| Formula | Symmetry | System | Functional | Length of lattice vector a [Å] | Lattice parameter b [Å] | Unit-cell edge length c [Å] | Mean distance between the dopant and its 10 nearest neighbours [Å] | Relative change in mean atomic volume [%] |
|---|---|---|---|---|---|---|---|---|
| Ti<sub>3</sub>NbSi<sub>8</sub> | Cm, monoclinic | Ti-site Mn (site 1 of 2), 1/6 substitution | GGA-PBE | 7.054 | 7.184 | 7.034 | 2.614 | -1.007 |